Relaxed structures from a DFT study of NiCl2 adsorbed on Si-terminated NiSi2(111) precovered with 7.8 H per nm²

They can include metastable forms and reference structures, such as a clean host or a free molecule. Learned potentials proposed many of the starting structures, and made any amorphous part.

A slab (Cl2H9Ni37Si72), relaxed in rev-vdW-DF2 with the first 54 atoms held:
120
Lattice="11.5344 0 0 -5.7672 9.9891 0 0 0 27.5" pbc="T T F"
Si 0 2.22 6
Si 3.845 2.22 6
Si 7.69 2.22 6
Si -1.922 5.55 6
Si 1.922 5.55 6
Si 5.767 5.55 6
Si -3.845 8.879 6
Si 0 8.879 6
Si 3.845 8.879 6
Ni 1.922 1.11 6.785
Ni 5.767 1.11 6.785
Ni 9.612 1.11 6.785
Ni 0 4.44 6.785
Ni 3.845 4.44 6.785
Ni 7.69 4.44 6.785
Ni -1.922 7.769 6.785
Ni 1.922 7.769 6.785
Ni 5.767 7.769 6.785
Si 0 0 7.57
Si 3.845 0 7.57
Si 7.69 0 7.57
Si -1.922 3.33 7.57
Si 1.922 3.33 7.57
Si 5.767 3.33 7.57
Si -3.845 6.659 7.57
Si 0 6.659 7.57
Si 3.845 6.659 7.57
Si 1.922 1.11 9.139
Si 5.767 1.11 9.139
Si 9.612 1.11 9.139
Si 0 4.44 9.139
Si 3.845 4.44 9.139
Si 7.69 4.44 9.139
Si -1.922 7.769 9.139
Si 1.922 7.769 9.139
Si 5.767 7.769 9.139
Ni 0 0 9.924
Ni 3.845 0 9.924
Ni 7.69 0 9.924
Ni -1.922 3.33 9.924
Ni 1.922 3.33 9.924
Ni 5.767 3.33 9.924
Ni -3.845 6.659 9.924
Ni 0 6.659 9.924
Ni 3.845 6.659 9.924
Si 0 2.22 10.709
Si 3.845 2.22 10.709
Si 7.69 2.22 10.709
Si -1.922 5.55 10.709
Si 1.922 5.55 10.709
Si 5.767 5.55 10.709
Si -3.845 8.879 10.709
Si 0 8.879 10.709
Si 3.845 8.879 10.709
Si -1.883 3.318 12.293
Si 1.957 3.3 12.287
Si 5.796 3.317 12.294
Si -3.809 6.647 12.287
Si 0.031 6.648 12.273
Si 3.88 6.642 12.274
Si -5.716 9.966 12.304
Si -1.906 9.97 12.305
Si 1.956 9.981 12.288
Ni 7.725 2.215 13.035
Ni -1.882 5.545 13.031
Ni 1.957 5.521 12.988
Ni 5.802 5.544 13.032
Ni 0.03 8.864 13.01
Ni 3.886 8.856 13.016
Ni 0.031 2.206 13.066
Ni 3.888 2.209 13.068
Ni -3.808 8.825 13.143
Si 1.96 1.097 13.793
Si 5.811 1.082 13.823
Si 9.642 1.081 13.803
Si 0.043 4.437 13.829
Si 3.875 4.439 13.821
Si 7.728 4.435 13.773
Si 1.955 7.745 13.786
Si -1.851 7.743 13.889
Si 5.777 7.74 13.885
Si -1.851 5.519 15.442
Si 5.822 5.512 15.445
Si 1.978 5.551 15.359
Si 0.052 8.883 15.419
Si 3.895 8.871 15.416
Si 0.063 2.241 15.535
Si 3.904 2.242 15.544
Si 7.75 2.213 15.492
Si -3.79 8.835 15.603
Ni 1.983 1.099 16.033
Ni 7.754 4.427 16.011
Ni 1.967 7.795 16.013
Ni 5.841 1.101 16.076
Ni 9.659 1.092 16.051
Ni 0.07 4.487 16.102
Ni 3.894 4.492 16.089
Ni -1.808 7.727 16.186
Ni 5.755 7.716 16.192
Si 0.046 0.024 16.893
Si 3.913 0.025 16.908
Si -1.869 3.322 16.905
Si 1.982 3.346 16.924
Si 5.833 3.331 16.91
Si -3.783 6.605 16.895
Si 1.978 9.954 16.933
Si 3.719 6.561 17.16
Si 0.239 6.491 17.256
H -1.172 7.368 17.608
H 5.16 7.355 17.633
H 0.083 0.03 18.395
H 3.844 0.022 18.41
H 1.991 3.246 18.424
H -1.91 3.34 18.408
H 5.859 3.392 18.412
H -3.782 6.618 18.398
Ni 2.013 7.33 18.37
H 3.351 6.541 18.804
Cl 2.073 9.707 19.092
Cl 0.337 6.329 19.568

A slab (Cl2H9Ni37Si72), relaxed in rev-vdW-DF2 with the first 54 atoms held:
120
Lattice="11.5344 0 0 -5.7672 9.9891 0 0 0 27.5" pbc="T T F"
Si 0 2.22 6
Si 3.845 2.22 6
Si 7.69 2.22 6
Si -1.922 5.55 6
Si 1.922 5.55 6
Si 5.767 5.55 6
Si -3.845 8.879 6
Si 0 8.879 6
Si 3.845 8.879 6
Ni 1.922 1.11 6.785
Ni 5.767 1.11 6.785
Ni 9.612 1.11 6.785
Ni 0 4.44 6.785
Ni 3.845 4.44 6.785
Ni 7.69 4.44 6.785
Ni -1.922 7.769 6.785
Ni 1.922 7.769 6.785
Ni 5.767 7.769 6.785
Si 0 0 7.57
Si 3.845 0 7.57
Si 7.69 0 7.57
Si -1.922 3.33 7.57
Si 1.922 3.33 7.57
Si 5.767 3.33 7.57
Si -3.845 6.659 7.57
Si 0 6.659 7.57
Si 3.845 6.659 7.57
Si 1.922 1.11 9.139
Si 5.767 1.11 9.139
Si 9.612 1.11 9.139
Si 0 4.44 9.139
Si 3.845 4.44 9.139
Si 7.69 4.44 9.139
Si -1.922 7.769 9.139
Si 1.922 7.769 9.139
Si 5.767 7.769 9.139
Ni 0 0 9.924
Ni 3.845 0 9.924
Ni 7.69 0 9.924
Ni -1.922 3.33 9.924
Ni 1.922 3.33 9.924
Ni 5.767 3.33 9.924
Ni -3.845 6.659 9.924
Ni 0 6.659 9.924
Ni 3.845 6.659 9.924
Si 0 2.22 10.709
Si 3.845 2.22 10.709
Si 7.69 2.22 10.709
Si -1.922 5.55 10.709
Si 1.922 5.55 10.709
Si 5.767 5.55 10.709
Si -3.845 8.879 10.709
Si 0 8.879 10.709
Si 3.845 8.879 10.709
Si -1.891 3.312 12.294
Si 1.961 3.292 12.304
Si 5.796 3.31 12.293
Si -3.813 6.644 12.293
Si 0.023 6.637 12.273
Si 3.882 6.638 12.281
Si -5.715 9.975 12.304
Si -1.905 9.979 12.284
Si 1.953 9.98 12.273
Ni 7.717 2.198 13.038
Ni -1.89 5.536 13.038
Ni 1.956 5.524 12.997
Ni 5.805 5.527 13.043
Ni 0.017 8.869 12.988
Ni 3.884 8.863 12.997
Ni 0.015 2.211 13.082
Ni 3.908 2.189 13.105
Ni -3.787 8.839 13.105
Si 1.952 1.093 13.801
Si 9.631 1.077 13.85
Si 0.038 4.439 13.85
Si 3.874 4.429 13.811
Si 7.731 4.416 13.782
Si 5.79 7.749 13.811
Si 1.94 7.759 13.753
Si 5.826 1.059 13.89
Si -1.849 7.744 13.89
Si 1.986 5.524 15.382
Si 3.898 8.836 15.382
Si 0.031 8.861 15.36
Si 7.734 2.188 15.47
Si -1.872 5.527 15.47
Si 5.809 5.525 15.504
Si 0.008 2.215 15.561
Si 3.892 2.206 15.569
Si -3.809 8.845 15.569
Ni 1.938 1.101 16.038
Ni 7.742 4.41 16.014
Ni 1.917 7.772 15.959
Ni 9.595 1.032 16.126
Ni 0.058 4.493 16.125
Ni 3.88 4.451 16.069
Ni 5.775 7.733 16.069
Ni 5.825 1.062 16.186
Ni -1.852 7.743 16.186
Si 3.833 0.007 16.918
Si -1.889 3.31 16.919
Si 1.961 3.33 16.918
Si 5.814 3.342 16.903
Si 7.703 6.612 16.903
Si -5.748 9.956 16.918
Si 3.807 6.681 16.965
Si 0.315 6.534 17.283
Si 2.189 9.779 17.284
H 6.522 0.558 17.596
H -1.068 7.392 17.596
Ni 2.133 7.649 18.318
H 3.801 0.025 18.42
H 1.999 3.26 18.419
H 9.595 3.339 18.422
H 5.846 3.356 18.406
H 7.705 6.578 18.406
H -5.667 9.958 18.419
H 3.596 6.803 18.559
Cl 0.639 6.285 19.505
Cl 2.566 9.622 19.507

A slab (Cl2H9Ni37Si72), relaxed in rev-vdW-DF2 with the first 54 atoms held:
120
Lattice="11.5344 0 0 -5.7672 9.9891 0 0 0 27.5" pbc="T T F"
Si 0 2.22 6
Si 3.845 2.22 6
Si 7.69 2.22 6
Si -1.922 5.55 6
Si 1.922 5.55 6
Si 5.767 5.55 6
Si -3.845 8.879 6
Si 0 8.879 6
Si 3.845 8.879 6
Ni 1.922 1.11 6.785
Ni 5.767 1.11 6.785
Ni 9.612 1.11 6.785
Ni 0 4.44 6.785
Ni 3.845 4.44 6.785
Ni 7.69 4.44 6.785
Ni -1.922 7.769 6.785
Ni 1.922 7.769 6.785
Ni 5.767 7.769 6.785
Si 0 0 7.57
Si 3.845 0 7.57
Si 7.69 0 7.57
Si -1.922 3.33 7.57
Si 1.922 3.33 7.57
Si 5.767 3.33 7.57
Si -3.845 6.659 7.57
Si 0 6.659 7.57
Si 3.845 6.659 7.57
Si 1.922 1.11 9.139
Si 5.767 1.11 9.139
Si 9.612 1.11 9.139
Si 0 4.44 9.139
Si 3.845 4.44 9.139
Si 7.69 4.44 9.139
Si -1.922 7.769 9.139
Si 1.922 7.769 9.139
Si 5.767 7.769 9.139
Ni 0 0 9.924
Ni 3.845 0 9.924
Ni 7.69 0 9.924
Ni -1.922 3.33 9.924
Ni 1.922 3.33 9.924
Ni 5.767 3.33 9.924
Ni -3.845 6.659 9.924
Ni 0 6.659 9.924
Ni 3.845 6.659 9.924
Si 0 2.22 10.709
Si 3.845 2.22 10.709
Si 7.69 2.22 10.709
Si -1.922 5.55 10.709
Si 1.922 5.55 10.709
Si 5.767 5.55 10.709
Si -3.845 8.879 10.709
Si 0 8.879 10.709
Si 3.845 8.879 10.709
Si -1.89 3.31 12.29
Si 1.968 3.296 12.299
Si 5.796 3.313 12.288
Si -3.815 6.639 12.292
Si 0.027 6.633 12.272
Si 3.884 6.642 12.267
Si -5.715 9.972 12.298
Si -1.906 9.981 12.296
Si 1.946 9.979 12.267
Ni 7.718 2.199 13.037
Ni -1.887 5.529 13.036
Ni 1.971 5.524 13.003
Ni 0.019 8.861 12.999
Ni 3.88 8.869 12.989
Ni 0.022 2.211 13.081
Ni 3.913 2.208 13.139
Ni 5.795 5.529 13.052
Ni -3.8 8.826 13.122
Si 1.953 1.088 13.787
Si 9.633 1.084 13.841
Si 0.043 4.442 13.846
Si 7.729 4.418 13.783
Si 5.774 7.745 13.837
Si 1.945 7.756 13.758
Si 5.831 1.054 13.888
Si 3.879 4.439 13.873
Si -1.851 7.736 13.889
Si 3.874 8.867 15.336
Si 1.987 5.525 15.355
Si 0.037 8.847 15.373
Si 0.012 2.207 15.546
Si 7.747 2.196 15.457
Si -1.867 5.518 15.465
Si 5.798 5.534 15.471
Si 3.906 2.208 15.593
Si -3.828 8.824 15.584
Ni 1.947 1.083 16.022
Ni 7.735 4.419 16.017
Ni 1.925 7.737 15.981
Ni 9.609 1.05 16.123
Ni 0.066 4.479 16.122
Ni 5.723 7.727 16.116
Ni 5.852 1.052 16.182
Ni 3.871 4.462 16.19
Ni -1.86 7.731 16.184
Si -1.886 3.318 16.927
Si 1.93 3.283 16.911
Si 5.846 3.319 16.904
Si 7.694 6.609 16.911
Si -5.747 9.967 16.92
Si -1.919 9.981 16.895
Si 3.793 6.814 17.056
Si 0.323 6.504 17.269
Si 2.21 9.828 17.254
H 6.537 0.59 17.603
H 3.815 5.223 17.634
H -1.048 7.354 17.601
Ni 2.055 7.793 18.341
H 0.153 0.014 18.417
H 3.806 0.033 18.396
H 1.974 3.184 18.41
H -1.93 3.347 18.43
H 5.836 3.312 18.406
H 7.686 6.622 18.414
Cl 0.789 6.253 19.501
Cl 2.546 9.634 19.566

A slab (Cl2H9Ni37Si72), relaxed in rev-vdW-DF2 with the first 54 atoms held:
120
Lattice="11.5344 0 0 -5.7672 9.9891 0 0 0 27.5" pbc="T T F"
Si 0 2.22 6
Si 3.845 2.22 6
Si 7.69 2.22 6
Si -1.922 5.55 6
Si 1.922 5.55 6
Si 5.767 5.55 6
Si -3.845 8.879 6
Si 0 8.879 6
Si 3.845 8.879 6
Ni 1.922 1.11 6.785
Ni 5.767 1.11 6.785
Ni 9.612 1.11 6.785
Ni 0 4.44 6.785
Ni 3.845 4.44 6.785
Ni 7.69 4.44 6.785
Ni -1.922 7.769 6.785
Ni 1.922 7.769 6.785
Ni 5.767 7.769 6.785
Si 0 0 7.57
Si 3.845 0 7.57
Si 7.69 0 7.57
Si -1.922 3.33 7.57
Si 1.922 3.33 7.57
Si 5.767 3.33 7.57
Si -3.845 6.659 7.57
Si 0 6.659 7.57
Si 3.845 6.659 7.57
Si 1.922 1.11 9.139
Si 5.767 1.11 9.139
Si 9.612 1.11 9.139
Si 0 4.44 9.139
Si 3.845 4.44 9.139
Si 7.69 4.44 9.139
Si -1.922 7.769 9.139
Si 1.922 7.769 9.139
Si 5.767 7.769 9.139
Ni 0 0 9.924
Ni 3.845 0 9.924
Ni 7.69 0 9.924
Ni -1.922 3.33 9.924
Ni 1.922 3.33 9.924
Ni 5.767 3.33 9.924
Ni -3.845 6.659 9.924
Ni 0 6.659 9.924
Ni 3.845 6.659 9.924
Si 0 2.22 10.709
Si 3.845 2.22 10.709
Si 7.69 2.22 10.709
Si -1.922 5.55 10.709
Si 1.922 5.55 10.709
Si 5.767 5.55 10.709
Si -3.845 8.879 10.709
Si 0 8.879 10.709
Si 3.845 8.879 10.709
Si -1.871 3.283 12.307
Si 1.958 3.302 12.295
Si 5.804 3.303 12.296
Si -3.82 6.631 12.285
Si 0.038 6.628 12.282
Si 3.872 6.653 12.303
Si -5.741 9.972 12.287
Si -1.891 9.972 12.273
Si 1.966 9.974 12.287
Ni 3.881 2.186 13.039
Ni -1.889 5.514 13.003
Ni 1.956 5.519 13.036
Ni 5.794 5.524 13.036
Ni -3.817 8.866 13.006
Ni 0.045 8.858 12.988
Ni 0.069 2.174 13.113
Ni 7.726 2.191 13.067
Ni 3.882 8.884 13.091
Si -1.887 7.746 13.746
Si 5.799 1.065 13.815
Si 0.029 4.42 13.819
Si 3.875 4.41 13.789
Si 7.732 4.421 13.813
Si 1.952 7.746 13.801
Si 5.812 7.749 13.797
Si 1.991 1.06 13.888
Si 9.651 1.105 13.889
Si -1.863 5.481 15.428
Si -3.809 8.828 15.397
Si 0.033 8.803 15.372
Si 0.107 2.17 15.546
Si 3.912 2.187 15.458
Si 7.691 2.166 15.498
Si 1.976 5.51 15.494
Si 5.811 5.506 15.494
Si 3.869 8.848 15.543
Ni 3.9 4.396 16.032
Ni -1.93 7.704 15.955
Ni 5.817 7.724 16.044
Ni 5.767 1.015 16.085
Ni 0.052 4.405 16.081
Ni 7.739 4.39 16.073
Ni 1.937 7.718 16.058
Ni 2.046 1.019 16.202
Ni 9.655 1.122 16.194
Si 1.991 3.325 16.912
Si 5.801 3.28 16.901
Si -3.775 6.625 16.907
Si 3.887 6.61 16.892
Si -5.712 9.9 16.915
Si 1.913 9.904 16.923
Si -1.879 3.371 16.987
Si 0.049 6.652 17.032
Si -1.663 9.768 17.171
H 2.724 0.627 17.634
H 9.621 1.554 17.655
Ni -1.469 7.833 18.301
H 5.802 3.237 18.404
H 1.955 3.307 18.415
H 3.884 6.624 18.396
H -5.704 9.918 18.416
H 1.93 9.915 18.426
H -1.863 3.613 18.472
H -1.285 9.366 18.767
Cl -3.635 6.854 19.065
Cl 0.111 6.483 19.3

A slab (Cl2H9Ni37Si72), relaxed in rev-vdW-DF2 with the first 54 atoms held:
120
Lattice="11.5344 0 0 -5.7672 9.9891 0 0 0 27.5" pbc="T T F"
Si 0 2.22 6
Si 3.845 2.22 6
Si 7.69 2.22 6
Si -1.922 5.55 6
Si 1.922 5.55 6
Si 5.767 5.55 6
Si -3.845 8.879 6
Si 0 8.879 6
Si 3.845 8.879 6
Ni 1.922 1.11 6.785
Ni 5.767 1.11 6.785
Ni 9.612 1.11 6.785
Ni 0 4.44 6.785
Ni 3.845 4.44 6.785
Ni 7.69 4.44 6.785
Ni -1.922 7.769 6.785
Ni 1.922 7.769 6.785
Ni 5.767 7.769 6.785
Si 0 0 7.57
Si 3.845 0 7.57
Si 7.69 0 7.57
Si -1.922 3.33 7.57
Si 1.922 3.33 7.57
Si 5.767 3.33 7.57
Si -3.845 6.659 7.57
Si 0 6.659 7.57
Si 3.845 6.659 7.57
Si 1.922 1.11 9.139
Si 5.767 1.11 9.139
Si 9.612 1.11 9.139
Si 0 4.44 9.139
Si 3.845 4.44 9.139
Si 7.69 4.44 9.139
Si -1.922 7.769 9.139
Si 1.922 7.769 9.139
Si 5.767 7.769 9.139
Ni 0 0 9.924
Ni 3.845 0 9.924
Ni 7.69 0 9.924
Ni -1.922 3.33 9.924
Ni 1.922 3.33 9.924
Ni 5.767 3.33 9.924
Ni -3.845 6.659 9.924
Ni 0 6.659 9.924
Ni 3.845 6.659 9.924
Si 0 2.22 10.709
Si 3.845 2.22 10.709
Si 7.69 2.22 10.709
Si -1.922 5.55 10.709
Si 1.922 5.55 10.709
Si 5.767 5.55 10.709
Si -3.845 8.879 10.709
Si 0 8.879 10.709
Si 3.845 8.879 10.709
Si -1.895 3.313 12.297
Si 1.942 3.315 12.274
Si 5.805 3.301 12.283
Si 0.01 6.647 12.287
Si 3.878 6.648 12.273
Si -3.802 6.654 12.306
Si -5.734 9.973 12.292
Si -1.878 9.953 12.301
Si 1.952 9.967 12.292
Ni 0.033 2.206 13.036
Ni 3.869 2.193 13.002
Ni 7.723 2.191 13.044
Ni 5.809 5.525 12.998
Ni 1.938 5.554 12.982
Ni 3.875 8.857 13.038
Ni -1.887 5.512 13.086
Ni -3.823 8.887 13.1
Ni 0.063 8.851 13.114
Si 3.861 4.427 13.739
Si 5.787 1.105 13.815
Si 9.649 1.09 13.78
Si 7.713 4.408 13.838
Si -1.891 7.744 13.797
Si 5.79 7.73 13.822
Si 1.959 1.121 13.875
Si 0.057 4.42 13.86
Si 1.981 7.727 13.893
Si 1.957 5.531 15.348
Si 3.906 2.193 15.394
Si 5.832 5.489 15.39
Si 0.047 2.193 15.459
Si 7.739 2.183 15.51
Si 3.897 8.838 15.459
Si -1.871 5.47 15.565
Si -3.813 8.838 15.566
Si 0.076 8.825 15.582
Ni 3.852 4.424 15.938
Ni 9.672 1.07 16.015
Ni -1.876 7.71 16.034
Ni 5.806 1.101 16.07
Ni 0.118 4.374 16.139
Ni 7.698 4.377 16.106
Ni 5.764 7.678 16.086
Ni 1.984 1.116 16.173
Ni 2.014 7.699 16.207
Si 7.746 0.003 16.904
Si -1.865 3.272 16.93
Si 0.021 6.595 16.94
Si 7.719 6.602 16.915
Si -1.85 9.932 16.894
Si 5.787 9.923 16.893
Si 5.691 3.34 17.004
Si 4.069 6.469 17.19
Si 2.014 3.522 17.261
H 2.029 1.863 17.592
H 2.645 7.252 17.628
Ni 3.932 4.388 18.304
H 7.762 0.03 18.407
H 9.672 3.215 18.433
H -3.746 6.678 18.414
H -0.038 6.682 18.439
H -1.855 9.889 18.396
H 5.765 9.932 18.396
H 5.287 3.355 18.569
Cl 4.64 6.366 19.372
Cl 2.059 3.746 19.529

A slab (H9Ni36Si72), relaxed in rev-vdW-DF2 with the first 54 atoms held:
117
Lattice="11.5344 0 0 -5.7672 9.9891 0 0 0 27.5" pbc="T T F"
Si 0 2.22 6
Si 3.845 2.22 6
Si 7.69 2.22 6
Si -1.922 5.55 6
Si 1.922 5.55 6
Si 5.767 5.55 6
Si -3.845 8.879 6
Si 0 8.879 6
Si 3.845 8.879 6
Ni 1.922 1.11 6.785
Ni 5.767 1.11 6.785
Ni 9.612 1.11 6.785
Ni 0 4.44 6.785
Ni 3.845 4.44 6.785
Ni 7.69 4.44 6.785
Ni -1.922 7.769 6.785
Ni 1.922 7.769 6.785
Ni 5.767 7.769 6.785
Si 0 0 7.57
Si 3.845 0 7.57
Si 7.69 0 7.57
Si -1.922 3.33 7.57
Si 1.922 3.33 7.57
Si 5.767 3.33 7.57
Si -3.845 6.659 7.57
Si 0 6.659 7.57
Si 3.845 6.659 7.57
Si 1.922 1.11 9.139
Si 5.767 1.11 9.139
Si 9.612 1.11 9.139
Si 0 4.44 9.139
Si 3.845 4.44 9.139
Si 7.69 4.44 9.139
Si -1.922 7.769 9.139
Si 1.922 7.769 9.139
Si 5.767 7.769 9.139
Ni 0 0 9.924
Ni 3.845 0 9.924
Ni 7.69 0 9.924
Ni -1.922 3.33 9.924
Ni 1.922 3.33 9.924
Ni 5.767 3.33 9.924
Ni -3.845 6.659 9.924
Ni 0 6.659 9.924
Ni 3.845 6.659 9.924
Si 0 2.22 10.709
Si 3.845 2.22 10.709
Si 7.69 2.22 10.709
Si -1.922 5.55 10.709
Si 1.922 5.55 10.709
Si 5.767 5.55 10.709
Si -3.845 8.879 10.709
Si 0 8.879 10.709
Si 3.845 8.879 10.709
Si -1.897 3.315 12.289
Si 1.957 3.305 12.297
Si 5.8 3.307 12.285
Si -3.808 6.642 12.285
Si 0.035 6.645 12.271
Si 3.879 6.639 12.277
Si -5.729 9.971 12.297
Si -1.889 9.97 12.284
Si 1.952 9.965 12.271
Ni 7.714 2.184 13.041
Ni -1.879 5.546 13.041
Ni 1.957 5.538 13.024
Ni 5.807 5.527 13.037
Ni 3.872 8.855 13.024
Ni 0.015 2.211 13.069
Ni 3.899 2.188 13.071
Ni -3.791 8.848 13.071
Ni 0.034 8.86 13.053
Si 1.954 1.092 13.765
Si 9.636 1.079 13.82
Si 0.038 4.434 13.82
Si 3.882 4.423 13.773
Si 7.736 4.413 13.783
Si 1.958 7.749 13.834
Si 5.8 7.745 13.773
Si 5.816 1.078 13.857
Si -1.871 7.743 13.857
Si 7.737 2.182 15.447
Si -1.866 5.528 15.447
Si 2.011 5.519 15.426
Si 0.066 8.841 15.419
Si 3.915 8.817 15.426
Si 0.019 2.208 15.529
Si 3.902 2.193 15.519
Si 5.829 5.514 15.488
Si -3.793 8.843 15.519
Ni 1.948 1.095 15.999
Ni 3.908 4.412 16.015
Ni 7.761 4.399 16.023
Ni 5.823 7.729 16.015
Ni 9.625 1.052 16.09
Ni 0.056 4.457 16.09
Ni 1.956 7.749 16.128
Ni 5.825 1.063 16.169
Ni -1.853 7.743 16.17
Si 3.828 0.01 16.881
Si -1.878 3.304 16.913
Si 1.984 3.309 16.876
Si 5.825 3.347 16.899
Si 0.119 6.588 16.94
Si 3.914 6.62 16.898
Si 7.703 6.601 16.899
Si -5.719 9.946 16.876
Si 2.044 9.922 16.941
H 6.474 0.666 17.635
H -1.185 7.38 17.635
H 3.782 0.036 18.382
H 2.002 3.236 18.378
H -1.823 3.272 18.416
H 5.795 3.337 18.402
H 3.945 6.602 18.403
H 7.696 6.632 18.402
H -5.645 9.968 18.378
